First-principles data

We ran rev-vdW-DF2 on trigonal TiW2AlCo8 in P3m1 and found that its theoretical bandgap is 0.00 eV.
When cubic CuW3 in Fm-3m is calculated with MACE-MPA-0 (machine-learned potential), the average volume per atom is 15.3 Å3/atom.
We ran GGA-PBEsol on trigonal YScN2 in P-3m1 and found that its lowest Γ-point phonon frequency excluding acoustic modes (imaginary reported as negative) is 92.55 1/cm.
When PbSnCTe in R3m (+3% uniaxial strain along [11-20], other dimensions held) is calculated with rev-vdW-DF2, the average nearest-neighbor distance is 2.409 Å, the shortest Pb nearest-neighbour distance is 2.414 Å and the longest Pb bond length in the first coordination shell is 2.414 Å.